Simulation summary

We ran r2SCAN meta-GGA on Ca5NbN4F2 (#38) and found that its mean Bader basin volume (Ca) is 13.7 Å³, its mean Bader basin volume (Nb) is 12.2 Å³, its mean Bader basin volume (N) is 19.2 Å³ and its mean Bader basin volume (F) is 14.9 Å³.
We ran r2SCAN meta-GGA on KLi2TlF6 (R3) and found that its mean Bader basin volume (K) is 17.3 Å³, its mean Bader basin volume (Li) is 3.1 Å³, its mean Bader basin volume (Tl) is 15.9 Å³ and its mean Bader basin volume (F) is 14.6 Å³.
When Cs5Sb2I2 (#64) is calculated with r²SCAN+rVV10, the mean Bader basin volume (Cs) is 42.8 Å³, the mean Bader basin volume (Sb) is 58.7 Å³ and the mean Bader basin volume (I) is 61.6 Å³.
We ran r²SCAN+rVV10 on Ba4PSe2Cl (P2/m) and found that its mean Bader basin volume (Ba) is 29.0 Å³, its mean Bader basin volume (P) is 44.4 Å³, its mean Bader basin volume (Se) is 43.3 Å³ and its mean Bader basin volume (Cl) is 35.1 Å³.